Simulation summary

Q: What does ωB97M-V/C-PCM//B3LYP-D4 give for the aqueous cleavage of the Si-O bond of Si(CH3)2-O in the ring Si(CH3)2O(SiH2O) (a cluster model of a low-k organosilicate) by water (helped by H3PO4) (1 M etchant, 3 more waters treated explicitly, associative channel) (remark: this method missed its lab check)?
A: The Gibbs free energy of association of the separated reactants into the reactant complex at 25 °C is 31.3 kJ/mol, the G_rel of the intermediate (adduct, 25 °C, separated reactants as reference) is 43.6 kJ/mol and the ΔG‡ of TS2 (Si–O scission with 2 H transfers, 25 °C) measured from the separated reactants is 56.2 kJ/mol.

Task: estimate the ωB97M-V/C-PCM//B3LYP-D4 result for the aqueous cleavage of the Si-C bond of SiF3-CH2SiH3 (a cluster model of SiC or SiCO) by water (helped by NH3) (1 M etchant, 3 more waters treated explicitly, associative channel) (remark: this method missed its lab check).
Answer: Gibbs free energy of association of the separated reactants into the reactant complex at 25 °C 39.5 kJ/mol, free energy of TS1 (Si–O formation with H transfer) relative to the isolated reactants at 25 °C 37.0 kJ/mol, G_rel of the intermediate (adduct, 25 °C, separated reactants as reference) -11.3 kJ/mol, ΔG‡_TS2 vs. infinitely separated reactants, Si-O formation, Si-C scission and H transfer, 25 °C 121.4 kJ/mol and free energy of the product complex with respect to the isolated reactants at 25 °C -111.8 kJ/mol

Q: What does PBE0-D3(BJ)/SMD//B3LYP-D4 give for wet-etch cleavage of the Si-C bond of Si(OH)₃-C₆H₅ by F⁻ in water (cluster stand-in for an as-deposited or plasma-exposed low-k film) (1 M etchant, 3 more waters treated explicitly, associative channel) (remark: this method missed its lab check)?
A: The Gibbs free energy of association of the separated reactants into the reactant complex at 25 °C is 13.9 kJ/mol, the ΔG‡(TS1) vs. separated reactants (Si–F formation, 25 °C) is 53.5 kJ/mol, the G_rel of the intermediate (adduct, 25 °C, separated reactants as reference) is 38.6 kJ/mol, the Gibbs energy at 25 °C of the second activated complex (Si–C bond scission and 2 hydrogen transfers) taking the separated reactants as zero is 133.4 kJ/mol and the free energy of the product complex with respect to the isolated reactants at 25 °C is -65.3 kJ/mol.

Task: estimate the PBE0-D3(BJ)/SMD//B3LYP-D4 result for NH₄⁺-assisted Ge–Si cleavage by aqueous HF₂⁻ in the GeH(OH)₂-SiH₃ model of SiGe (extra explicit H2O: 3, etchant: 1 mol/L, preassociated, mechanism: associative) (remark: this method missed its lab check).
Answer: Gibbs free energy of association of the separated reactants into the reactant complex at 25 °C 10.8 kJ/mol, relative Gibbs energy of intermediate 1 (adduct, 25 °C, separated reactants = 0) 34.2 kJ/mol, Gibbs energy at 25 °C of the second transition state, where the germanium–silicon bond breaks, referenced to infinitely separated reactants 146.9 kJ/mol, relative free energy of the bond-cleaved second intermediate bearing a new group on its center (25 °C, sum of isolated reactants set to zero) 132.5 kJ/mol, relative free energy of TS3 (2 H transfers, 25 °C, isolated reactants = 0) 131.9 kJ/mol and free energy of the product complex with respect to the isolated reactants at 25 °C -10.5 kJ/mol

Q: What does r2SCAN-D4/SMD//B3LYP-D4 give for the aqueous cleavage of the Si-N bond of Si(NH2)3-NH2 (a cluster model of silicon nitride) by water (no further explicit waters, etchant at 1 mol/L, associative path) (remark: this method missed its lab check)?
A: The Gibbs free energy of association of the separated reactants into the reactant complex at 25 °C is 0.7 kJ/mol, the free energy of TS1 (Si–O formation with H transfer) relative to the isolated reactants at 25 °C is 93.2 kJ/mol, the G_rel of the intermediate (adduct, 25 °C, separated reactants as reference) is -3.5 kJ/mol, the Gibbs energy at 25 °C of the second transition state, where the silicon–nitrogen bond breaks, referenced to infinitely separated reactants is -0.5 kJ/mol and the free energy of the product complex with respect to the isolated reactants at 25 °C is -47.2 kJ/mol.

Task: estimate the ωB97M-V/C-PCM//B3LYP-D4 result for the aqueous cleavage of the Si-O bond of Si(NH2)2(OH)-OSiH3 (a cluster model of silicon oxynitride) by HO2⁻ (keeping its O-O bond) (1 M etchant, 3 more waters treated explicitly, associative channel) (remark: this method missed its lab check).
Answer: Gibbs free energy of association of the separated reactants into the reactant complex at 25 °C 1.3 kJ/mol, free energy of TS1 (Si–O formation with H transfer) relative to the isolated reactants at 25 °C 46.0 kJ/mol, relative Gibbs energy of intermediate 1 (adduct, 25 °C, separated reactants = 0) 11.5 kJ/mol, relative Gibbs energy of TS2 (hydrogen transfer, 25 °C, separated reactants as zero) 19.5 kJ/mol, Gibbs energy ΔG of the 2nd intermediate (addition complex) relative to the infinitely separated reactants at 25 °C -4.7 kJ/mol and G(TS3, Si-O forming) − G(separated reactants) at 25 °C 43.6 kJ/mol

Q: What does ωB97M-V/C-PCM//B3LYP-D4 give for the wet chemical oxidation of the Si-Ge bond in SiGe (cluster model Si(GeH₃)(OH)F-GeH₃) by HO₂⁻ in water (3 additional explicit water molecules, 1 M etchant, stepwise oxidation) (remark: this method missed its lab check)?
A: The Gibbs free energy of association of the separated reactants into the reactant complex at 25 °C is -29.6 kJ/mol, the relative Gibbs free energy of TS1 (Si-O bond forming and 2 H transfers, 25 °C, separated reactants set to zero) is 10.5 kJ/mol, the relative Gibbs energy of intermediate 1 (adduct, 25 °C, separated reactants = 0) is -35.5 kJ/mol, the Gibbs energy at 25 °C of the second transition state, where the silicon–germanium bond breaks, referenced to infinitely separated reactants is -28.9 kJ/mol, the relative free energy of the bond-cleaved second intermediate bearing a new group on its center (25 °C, sum of isolated reactants set to zero) is -45.6 kJ/mol and the Gibbs energy of the third transition state relative to the separated reactants (Ge-O forms, O-O breaks and H transfer, 25 °C) is -2.3 kJ/mol.

Q: What does r2SCAN-D4/SMD//B3LYP-D4 give for the GeH₂(GeH₃)-GeH₃ + HF reaction in water (Ge-Ge cleavage, Ge cluster model) (with 6 extra water molecules treated explicitly, 1 mol L⁻¹ etchant, direct pathway involving no adduct) (remark: this method missed its lab check)?
A: The Gibbs free energy of association of the separated reactants into the reactant complex at 25 °C is 23.8 kJ/mol, the Gibbs free energy of the TS relative to separated reactants, Ge-F formation with Ge-Ge cleavage and H transfer, at 25 °C is 152.4 kJ/mol and the free energy of the product complex with respect to the isolated reactants at 25 °C is 50.6 kJ/mol.